Computed values

Compound; Theory; Remark; Result
the gas-phase protolysis W(NH2)3F3 + NH3 → W(NH2)4F2 + HF; ωB97M-V//ωB97X-D3(BJ); "this method missed its lab check on activation energies; the saddle lies below the separated products"; activation enthalpy at 298 K relative to the separated reactants on the singlet surface 81.5 kJ mol⁻¹
the gas-phase oxidative addition IrCp(CO) + HBr → IrHCpBr(CO); PW6B95-D3(BJ)//ωB97X-D3(BJ); "the same calculation in ωB97M-V missed its lab check on activation energies; strong spin-orbit coupling is left out"; 298 K activation enthalpy for the triplet channel measured from the separated-reactant asymptote -30.5 kJ mol⁻¹